- Ba2Ag2SbP (P-6m2): r2SCAN with spin–orbit coupling (remark: The undoped crystal's own electrons and holes change the coefficient by 10 μV/K or more up to 10¹⁸ per cm³ at 300 K, up to 10¹⁹ at 600 K and up to 10²⁰ at 900 K, and the second set's often at heavier doping and lower temperature too. Those values hang on the gap, and on giving electrons and holes the same relaxation time. r2SCAN usually makes a gap too narrow. HSE06 gives these bands a gap of 0.38 eV) Seebeck coefficient Sa of the undoped material at 300 K 56 uV/K, Seebeck coefficient Sa of the undoped material at 600 K 13 uV/K, Seebeck coefficient Sa of the undoped material at 900 K 14 uV/K, undoped thermopower at 300 K with ∇T along c -106 uV/K, undoped thermopower at 600 K with ∇T along c -94 uV/K, undoped thermopower at 900 K with ∇T along c -108 uV/K
- SrPdPt2O6 (Cmmm): HSE06 with spin–orbit coupling Seebeck coefficient Sa of the undoped material at 900 K -182 uV/K, thermoelectric power of the undoped crystal parallel to the b axis at 900 K -734 uV/K, undoped thermopower at 900 K with ∇T along c 248 uV/K
- CuMo2SbO8 (C2/c): r2SCAN with spin–orbit coupling (remark: The undoped crystal's own electrons and holes change the coefficient by 10 μV/K or more up to 10¹⁹ per cm³ at 600 K and up to 10²⁰ at 900 K, and the second set's often at heavier doping and lower temperature too. Those values, of which some even have their sign reversed, hang on the gap, and on giving electrons and holes the same relaxation time. r2SCAN usually makes a gap too narrow. HSE06 gives these bands a gap of 1.51 eV; The holes are so heavy that they may hop rather than move in bands, which the calculation assumes) Seebeck coefficient α at 600 K without doping -514 uV/K, Seebeck coefficient α at 900 K without doping -382 uV/K
- ZnSb2 (P21/c): r2SCAN with spin–orbit coupling (remark: The undoped crystal's own electrons and holes change the coefficient by 10 μV/K or more up to 10¹⁸ per cm³ at 600 K and up to 10¹⁹ at 900 K, and the second set's often at heavier doping and lower temperature too. Those values hang on the gap, and on giving electrons and holes the same relaxation time. r2SCAN usually makes a gap too narrow. HSE06 gives these bands a gap of 0.80 eV) Seebeck coefficient α at 300 K without doping -33 uV/K, Seebeck coefficient α at 600 K without doping 29 uV/K, Seebeck coefficient α at 900 K without doping 25 uV/K
- Mo3Te2Se2S2 (P3m1): HSE06 with spin–orbit coupling Seebeck coefficient α at 300 K without doping 22 uV/K, Seebeck coefficient α at 600 K without doping 15 uV/K, Seebeck coefficient α at 900 K without doping 5 uV/K
- Ag3CrO4Cl (P4/nmm): r2SCAN with spin–orbit coupling (remark: The undoped crystal's own electrons and holes change the coefficient by 10 μV/K or more up to 10¹⁸ per cm³ at 900 K, and the second set's often at heavier doping and lower temperature too. Those values hang on the gap, and on giving electrons and holes the same relaxation time. r2SCAN usually makes a gap too narrow. HSE06 gives these bands a gap of 2.25 eV) Seebeck coefficient Sa of the undoped material at 900 K -336 uV/K, undoped thermopower at 900 K with ∇T along c 545 uV/K
- HgGa2Se2 (R-3m): HSE06 with spin–orbit coupling Seebeck coefficient α at 900 K without doping -216 uV/K
- Cd4TeSe3 (R3m): r2SCAN with spin–orbit coupling (remark: The undoped crystal's own electrons and holes change the coefficient by 10 μV/K or more up to 10¹⁹ per cm³ at 600 K and up to 10¹⁹ at 900 K, and the second set's often at heavier doping and lower temperature too. Those values, of which some even have their sign reversed, hang on the gap, and on giving electrons and holes the same relaxation time. r2SCAN usually makes a gap too narrow. HSE06 gives these bands a gap of 0.63 eV) Seebeck coefficient α at 300 K without doping -255 uV/K, Seebeck coefficient α at 600 K without doping -159 uV/K, Seebeck coefficient α at 900 K without doping -133 uV/K
- AgTaS3 (Cmcm): r2SCAN with spin–orbit coupling (remark: The undoped crystal's own electrons and holes change the coefficient by 10 μV/K or more up to 10¹⁹ per cm³ at 300 K, up to 10²⁰ at 600 K and up to 10²⁰ at 900 K, and the second set's often at heavier doping and lower temperature too. Those values hang on the gap, and on giving electrons and holes the same relaxation time. r2SCAN usually makes a gap too narrow. HSE06 gives these bands a gap of 0.41 eV) undoped thermopower at 300 K with ∇T along c 85 uV/K, undoped thermopower at 600 K with ∇T along c 80 uV/K, undoped thermopower at 900 K with ∇T along c 80 uV/K
- CaCu2Ge2 (I4/mmm): r2SCAN with spin–orbit coupling (remark: The undoped crystal's own electrons and holes change the coefficient by 10 μV/K or more up to 10²¹ per cm³ at 300 K, up to 10²¹ at 600 K and up to 10²¹ at 900 K, and the second set's often at heavier doping and lower temperature too. Those values hang on the overlap, and on giving electrons and holes the same relaxation time. r2SCAN can close a real gap) Seebeck coefficient α at 300 K without doping 2 uV/K, Seebeck coefficient α at 600 K without doping 4 uV/K, Seebeck coefficient α at 900 K without doping 5 uV/K
- InTeBr (P21/c): r2SCAN with spin–orbit coupling Seebeck coefficient α at 900 K without doping -192 uV/K
- Ag2BeGeSe4 (I-4): r2SCAN with spin–orbit coupling (remark: The undoped crystal's own electrons and holes change the coefficient by 10 μV/K or more up to 10¹⁸ per cm³ at 900 K, and the second set's often at heavier doping and lower temperature too. Those values hang on the gap, and on giving electrons and holes the same relaxation time. r2SCAN usually makes a gap too narrow. HSE06 gives these bands a gap of 1.63 eV) Seebeck coefficient Sa of the undoped material at 600 K -639 uV/K, Seebeck coefficient Sa of the undoped material at 900 K -428 uV/K, undoped thermopower at 600 K with ∇T along c -647 uV/K, undoped thermopower at 900 K with ∇T along c -455 uV/K
- AgHgSbSe2 (P2_1/m): r2SCAN with spin–orbit coupling (remark: The undoped crystal's own electrons and holes change the coefficient by 10 μV/K or more up to 10¹⁸ per cm³ at 300 K, up to 10¹⁹ at 600 K and up to 10²⁰ at 900 K, and the second set's often at heavier doping and lower temperature too. Those values, of which some even have their sign reversed, hang on the gap, and on giving electrons and holes the same relaxation time. r2SCAN usually makes a gap too narrow. HSE06 gives these bands a gap of 0.33 eV) S (undoped, highest-σ direction, 300 K) -393 uV/K, S (undoped, highest-σ direction, 600 K) -279 uV/K, S (undoped, highest-σ direction, 900 K) -203 uV/K, Seebeck coeff. (intrinsic, 2nd most conductive direction, 300 K) 277 uV/K, Seebeck coeff. (intrinsic, 2nd most conductive direction, 600 K) 197 uV/K, Seebeck coeff. (intrinsic, 2nd most conductive direction, 900 K) 168 uV/K
- NiSiTe (Pca2_1): r2SCAN with spin–orbit coupling (remark: The undoped crystal's own electrons and holes change the coefficient by 10 μV/K or more up to 10²¹ per cm³ at 300 K, up to 10²¹ at 600 K and up to 10²¹ at 900 K, and the second set's often at heavier doping and lower temperature too. Those values hang on the overlap, and on giving electrons and holes the same relaxation time. r2SCAN can close a real gap. HSE06 gives these bands no gap) Seebeck coefficient α at 300 K without doping 40 uV/K, Seebeck coefficient α at 600 K without doping 65 uV/K, Seebeck coefficient α at 900 K without doping 65 uV/K
- Cu2O3 (Fdd2): r2SCAN with spin–orbit coupling (remark: The undoped crystal's own electrons and holes change the coefficient by 10 μV/K or more up to 10¹⁸ per cm³ at 300 K, up to 10²⁰ at 600 K and up to 10²¹ at 900 K, and the second set's often at heavier doping and lower temperature too. Those values, of which some even have their sign reversed, hang on the gap, and on giving electrons and holes the same relaxation time. r2SCAN usually makes a gap too narrow. HSE06 gives these bands a gap of 1.52 eV; The holes are so heavy that they may hop rather than move in bands, which the calculation assumes) undoped thermopower at 300 K with ∇T along c -522 uV/K, undoped thermopower at 600 K with ∇T along c -309 uV/K, undoped thermopower at 900 K with ∇T along c -229 uV/K
- BeCdSi2As4 (I-4): r2SCAN with spin–orbit coupling Seebeck coefficient Sa of the undoped material at 900 K -148 uV/K, undoped thermopower at 900 K with ∇T along c -140 uV/K